- Ni(CH3C(CH2)CH3) adspecies on the Al-terminated (100) surface of NiAl: rev-vdW-DF2 shortest Ni-Al distance (adsorbate Ni, surface Al) 2.30 Å, shortest Ni-Ni bond length at the adsorbate/surface interface 2.67 Å, shortest C-Al distance (adsorbate C, surface Al) 2.34 Å, largest Ni-C bond length inside the adsorbate 2.07 Å, max. C-C bond length (adsorbate) 1.51 Å